When ordered In$_{0.125}$Al$_{0.875}$N (P3m1) is calculated with DFT-LDA, the cell volume per atom is 10.8 Å^3/atom.
We ran r²SCAN on MoRh (Cmmm) (on the lattice of VRh) and found that its N(E) within ~0.2 eV of E$_F$ is 0.830 states/eV per atom, its mean Fermi speed is 3.728 10⁵ m/s, its ħω_p (directional average) is 5.540 eV and its direction-averaged ρλ is 7.952 10⁻¹⁶ Ω m².
When As2 Ca1 Cd1 Rb2 (P-4m2) is calculated with PBEsol+SOC, the direction-averaged hole mass m$_h$ (harmonic mean) is 0.681 mₑ.
When HNaS (I4/m) (under biaxial strain of +1.2% in the (001) plane) is calculated with r²SCAN (remark: without LO-TO splitting), the highest phonon wavenumber at q = 0 (without LO–TO splitting) is 2543 cm-1.
When AlAs$_2$BaO$_8$ (P$\bar{3}$m1) is calculated with r²SCAN, the N(E) within ~0.4 eV of E$_F$ is 0.564 states/eV per atom.
We ran r²SCAN on AlAsB$_3$Sb$_3$ (Cm) and found that its formation energy referenced to the Cm phases of AlB$_3$As$_4$ and AlB$_3$Sb$_4$ is 17.62 meV/atom.
When Al$_2$AuNaSe$_4$ (I$\bar{4}$) is calculated with N12, the cell volume per atom is 24.9 Å^3/atom.
When Mo$_2$Nb (Cmcm) is calculated with SevenNet-l3i5 (machine-learned potential) (remark: without LO-TO splitting), the highest phonon wavenumber at q = 0 (without LO–TO splitting) is 213 cm-1.